[GGA-PBEsol] Ag3SnF7 (space group Cm, No. 8), P = 4 GPa (remark: doubtful): static dielectric constant = 10.3
[GGA-PBEsol] InGa2Al2As5 (space group I-4m2) (remark: doubtful): static dielectric constant = 14.6